First-principles data

- Cl substituting for Cu at the (112)[1-10] symmetric tilt grain boundary in θ-CuAl2, one solute atom per 0.83 nm²: r2SCAN meta-GGA (remark: not checked against measurements; the solute relaxes over 1 Å off that site) segregation energy from its most stable form, off the lattice sites beside an empty Cu site, in bulk CuAl2 (negative if bound) (most stable site) -1.48 eV
- Cl on the Cu sublattice at the coincidence-matched interface of Al-terminated θ-CuAl<sub>2</sub>(001) and bilayer graphene, 1.08 nm² per solute atom, 3:20 coincidence of surface unit cells, 15° in-plane rotation, strain in graphene of 3.5% and -0.4%: RPBE+D4 (remark: not checked against measurements; an idealized interface, with no sites tried inside the graphene; its dispersion energy is unsure; its electronic state is unsure; the solute relaxes over 1 Å off that site) segregation energy from its most stable form, off the lattice sites beside an empty Cu site, in bulk CuAl2 (negative if bound) (most stable site) -2.81 eV